DFT results

SnGe7 (Amm2), neutral Ge vacancy (site 3 of 5), 32-atom cell, Sn-rich by optB88-vdW (remark: doubtful: it includes the strain energy of another functional's geometry) => formation energy 0.5 eV
WMo2Si6 (C222), neutral Mo vacancy, 36-atom cell, from the pure elements by r²SCAN+rVV10 (remark: doubtful: it includes the strain energy of another functional's geometry) => formation energy 3.2 eV
Ni2AuIn3 (Cmmm, #65) by DFT-LDA (remark: doubtful: the average over energy may be far from the value at the Fermi level itself, and can even change the other way) => density of states within about 0.4 eV of the Fermi level 0.484 states/eV per atom
ordered Sn0.25Si1.25Ge0.5C (P1, #1), neutral vacant carbon site (Va_C) (site 2 of 4), 24-atom cell by DFT (PBEsol) => mean outward shift of the defect site's first shell of neighbours 0.063 Å, largest shift of a host atom 0.257 Å
SnBiSbTe4 (R3m, #160), ultrathin sheet, 2 layers by optB88-vdW (remark: doubtful) => electron affinity 4.5 eV
CoPt3Cu2 (P3m1) by DFT (PBEsol) => formation energy 0.0 eV/atom
(010) PtNiGeSi surface (P21/m, #11), 5.3 Å film by DFT-LDA (remark: doubtful: the cell's symmetry or starting geometry may have kept it from a lower structure) => density of states within about 0.2 eV of the Fermi level 0.583 states/eV per atom
hafnon (hafnium silicate) by MACE-MPA-0 (machine-learned potential) => bulk modulus 219 GPa